We ran CCSD(T)//ωB97X-D3(BJ) on the gas-phase reaction e + NiCl → Cl⁺ + Ni + 2e (remark: not checked against measurements) and found that its thermochemical reaction threshold ΔE(0 K) is 16.69 eV.